{"compound": "FeGe2F6", "space_group": "P-1", "method": "rev-vdW-DF2", "magnetic moment per atom [Bohr magnetons per atom]": 0.44}
{"compound": "Pb₂CrWO₆", "space_group": "#225", "system": "-0.8% uniaxial strain along [110]", "method": "HSE06", "largest local magnetic moment (spin contribution) [μ_B]": 2.661}
{"compound": "TiRuRhTl", "space_group": "#216", "method": "PET-OMat-S (machine-learned potential)", "remark": "without LO-TO splitting", "ω_max(Γ) [1/cm]": 182}
{"compound": "C₂H₅SbO₂", "space_group": "#1", "system": "at 4 GPa", "method": "HSE06+D3(BJ)", "calculated lowest direct bandgap [eV]": 4.706}
{"compound": "Ba₃SSe₂", "space_group": "#164", "system": "+2% biaxial strain in the (11-20) plane", "method": "r²SCAN", "strain energy per atom [meV per atom]": 6.270, "⟨σ_∥⟩ (tension positive) [GPa]": 1.462}
{"compound": "Cd₂Hg₆S₅Se₃", "space_group": "#156", "system": "on the lattice of Mg2Hg6S5Se3", "method": "HSE06", "calculated energy band gap [eV]": 0.33}
{"compound": "Ba3Cu4Sb4", "space_group": "C2/m", "system": "at 8 GPa", "method": "BEEF-vdW", "near-Fermi-level density of states (DOS, window half-width ≈ 0.4 eV) [states/eV per atom]": 0.241}
{"compound": "Al7As3P4", "space_group": "R3m", "method": "HSE06", "remark": "doubtful: it includes the strain energy of another functional's geometry", "formation energy per atom [eV per atom]": -0.68}
{"compound": "SrCu₂SiS₄", "space_group": "#112", "system": "at 4.5 GPa", "method": "r²SCAN", "average volume per atom [Å3/atom]": 19.9}
{"compound": "ZrSn₂PtSe₈", "space_group": "#10", "system": "at 1 GPa", "method": "HSE06+D3", "average volume per atom [Å3/atom]": 24.6}
{"compound": "URh2Pb2", "space_group": "I4/mmm", "method": "HSE06", "formation energy per atom [eV per atom]": -0.32}
{"compound": "Ni2Ag6In", "space_group": "Immm", "method": "LDA", "near-Fermi-level density of states (DOS, window half-width ≈ 0.2 eV) [states/eV per atom]": 0.396}
{"compound": "ZrCu2Sb", "space_group": "P63/mmc", "method": "PBEsol+SOC", "near-Fermi-level density of states (DOS, window half-width ≈ 0.2 eV) [states/eV per atom]": 0.589}
{"compound": "Fe₅CoSi₂", "space_group": "#115", "method": "AM05", "magnetic moment per atom [Bohr magnetons per atom]": 1.17}
{"compound": "CuAgAl₂Te₄", "space_group": "#39", "method": "MS2", "remark": "doubtful: it includes the strain energy of another functional's geometry", "ΔE vs. I4̄ order [meV per atom]": 38.26}
{"compound": "SrNiPdSi", "space_group": "#164", "method": "PBEsol", "average volume per atom [Å3/atom]": 19.4}